ZrNi2Ge3 in I4/mmm by r2SCAN -> average volume of zirconium atoms by Bader partitioning 14.6 Å^3, average volume of nickel atoms by Bader partitioning 13.4 Å^3, average volume of germanium atoms by Bader partitioning 16.8 Å^3
Sc$_4$Sr in I4/mmm by r2SCAN -> average volume of scandium atoms by Bader partitioning 28.7 Å^3, average volume of strontium atoms by Bader partitioning 26.4 Å^3
MgLa$_{14}$Sr in P4/mmm by r2SCAN -> average volume of strontium atoms by Bader partitioning 25.5 Å^3, average volume of lanthanum atoms by Bader partitioning 38.1 Å^3, average volume of magnesium atoms by Bader partitioning 31.3 Å^3
WNiYbNaO$_6$ in P2$_1$ by r2SCAN+U -> average volume of sodium atoms by Bader partitioning 7.8 Å^3, average volume of ytterbium atoms by Bader partitioning 11.7 Å^3, average volume of nickel atoms by Bader partitioning 8.8 Å^3, average volume of tungsten atoms by Bader partitioning 8.6 Å^3, average volume of oxygen atoms by Bader partitioning 12.5 Å^3